Computed values

* Ge–H bond of the SiGe model cluster Ge(SiH₃)₃–H oxidized by aqueous H₂O₂ in the presence of F⁻, 3 further explicit waters, etchant at 1 mol/L, its parts already together, one-step oxidation: ωB97M-V/SMD//B3LYP-D4 (remark: this method missed its lab check; B3LYP-D4 and ωB97M-V disagree, so the saddle may be misplaced; probably too high, as this functional overestimates saddles with a long O-O bond; ωB97M-V's barriers for Ge and SiGe are far above those from measured etch rates) ΔG‡(25 °C, largest rise from reactants or any earlier minimum) 156.6 kJ mol⁻¹, base-10 logarithm of the per-bond Eyring rate in s⁻¹ at 25 °C and a pre-associated etchant concentration of 1 mol L⁻¹ -14.6
* hydroxylated anatase TiO₂(001) at a terminal OH coverage of 4.7 nm⁻², N atom (bonded to 2 C and Si) of intact adsorbed SiMe2(NMe2)2, coverage 0.78 per nm²: PBEsol ΔSCF on r2SCAN+rVV10 geometries (remark: its lab check passed, but had no case like this; the real surface's full reconstruction is left out; at best metastable, as a reacted form is lower) N 1s BE (vs. E_vac of the adsorbate-free surface, one-point calibration to experiment) 404.03 eV
* aqueous first transition state for Si-N bond cleavage of Si(OH)₃-NHSi(OH)₃, a Si3N4 cluster, by HF plus HCl, 3 further explicit waters, etchant at 1 mol/L, its parts already together, associative path; at this point: Si-F forms and H transfer: B3LYP-D4/C-PCM Si(central)–N(leaving) bond length 1.878 Å, modulus of the imaginary frequency ωi 215 cm-1, length of the forming Si–F bond 2.345 Å, angle between the forming bond and the leaving-group bond 174 degrees
* indium gallium oxide (amorphous, 1 In per 2 Ga), O atom (bonded to 1 In and 3 Ga; 2.62 Å from the defect) at interstitial H (charge +1; as a hydroxyl; nearest metals Ga at 2.3 Å, In at 2.4 Å, In at 2.6 Å, Ga at 2.7 Å and In at 2.9 Å): LAK on r2SCAN geometries (remark: such values missed their lab check; a learned potential made the glass) oxygen-17 quadrupolar coupling C_Q 1.98 MHz
* amorphous In-Ga oxide (In:Ga = 3:1), O atom (bonded to 3 In and 1 Ga at 1.90 to 2.34 Å), defect-free, quenched sample 6: r2SCAN with semicore states (remark: such values missed their lab check; a learned potential made the glass) oxygen-17 quadrupolar coupling C_Q 1.92 MHz
* hexagonal La₂O₃, Y(La)–Zr(La) pair, charge 0, spin 1/2, about Cs symmetry, nucleus: La with 7 O at 2.37 to 2.97 Å, 3.62 Å from the atom with the most spin, mean of 2 alike: r2SCAN on HSE06 geometries (remark: this charge is never the stable one; the isotropic part lacks core polarization) isotropic HFCC for lanthanum-139 -9.87 MHz, b(¹³⁹La) (A∥ = a_iso + 2b) 3.65 MHz
* zinc-doped wurtzite BeO (50% of cation sites), stress-free, one quasi-random Be24Zn24O48 cell, uniform polarization reversal through the layered hexagonal structure: HSE06 on r2SCAN+rVV10 geometries (remark: not checked against measurements) transition-state energy for polarization switching, relative to the initial polar state 230.6 meV per formula unit
* aqueous cleavage of the Ti-N bond of Ti(NH2)3-NHTi(NH2)3 (a cluster model of a nitrogen-rich nitride of Ti) by HO2⁻ (keeping its O-O bond), 3 further explicit waters, etchant at 1 mol/L, a path on which the metal first binds the new group: r2SCAN-D4/SMD//B3LYP-D4 (remark: this method missed its lab check; includes the metal's uptake of water; the metal may hold too few waters; forms with a further bridge, which can be much lower, were left out) relative Gibbs energy of intermediate 4 with respect to the separated reactants, with the bond intact and a new group other than water on the metal, at 25 °C -422.8 kJ mol⁻¹, Gibbs free energy of the fourth transition state (Ti-N bond cleavage) relative to the separated reactants at 25 °C -384.4 kJ mol⁻¹, free energy of the product complex with respect to the isolated reactants at 25 °C -409.8 kJ mol⁻¹
* m-O₂Zr, As(O) center, on the O site with 3 Zr neighbours at a mean 2.09 Å, net spin 0 μB at charge +5 and 1 μB at charge +4, in a metastable form at charge +4: DD-r2SCAN (remark: it has rearranged away from the named sites; one charge is never the lowest (negative U); such values missed their lab check) vertical PL energy, conduction band electron captured by the defect at q = +5 1.64 eV, vertical photoionisation energy for electron release from charge state +4 3.74 eV
* Al(CH3)3 adsorbed on Al-terminated Al3Ti(110) precovered with 8.6 Br per nm², 1.4 nm² cell: optB88-vdW//rev-vdW-DF2 (remark: the same calculation in rev-vdW-DF2 missed its lab check on clean surfaces; the surface itself rearranges; the layer rearranges into a lower form than its reference; an adsorbed state may be short-lived; it may split as it lands; the layer has a lower arrangement that the search missed; may include a further rebuilding of the surface; it binds differently on the clean surface) change in adsorbate binding energy from the clean surface (positive = weakened, negative = strengthened) 0.27 eV
* reaction Cu(hfac)2(g) + H2(g) → Cu(s) + 2 Hhfac(g), Hhfac: hexafluoroacetylacetone (enol), hfac: hexafluoroacetylacetonate: ωB97M(2) with measured sublimation enthalpies (remark: the same calculation in ωB97M-V missed its lab check) ΔH_298K for the reaction -0.76 eV
* bare Ge(100), with buckled dimers (p(2×2)), C atom (in C2H6N; bonded to 3 H and N; one of 2 alike) of the adsorbed product of the step SiH(NMe2)3 → SiH(NMe2)2* + NMe2*, coverage 0.78 per nm²: r2SCAN+rVV10 (remark: the product may have lower forms) distance from C to its nearest bonded H neighbour 1.09 Å, distance from C to its farthest bonded H neighbor 1.10 Å, interatomic distance between bonded C and N atoms 1.45 Å, z coordinate relative to the highest non-hydrogen atom of the slab without adsorbate 2.4 Å